Compound; Space group; Case; Theory; Remark; Result
indium gallium oxide (amorphous, 1 In per 5 Ga); -; "Ga atom (bonded to 4 O; 2.49 Å from the defect) at an O vacancy holding one H (charge -1; as H on metal; the missing O was bonded to 1 In and 2 Ga; nearest metals Ga at 1.7 Å, In at 1.8 Å, Ga at 2.2 Å, Ga at 3.2 Å and Ga at 3.3 Å)"; LAK on r²SCAN geometries; "such values missed their lab check; a learned potential made the glass; metals trap two of the electrons, and in HSE06 such forms are almost never as stable as charge +1"; quadrupole coupling C_Q of ⁷¹Ga 25.3 MHz
Nb; Im-3m; iridium impurity atoms dissolved; RPBE on r²SCAN geometries; the same calculation in r2SCAN missed its lab check; equilibrium activation energy of diffusion as an interstitial, from its most stable site 3.70 eV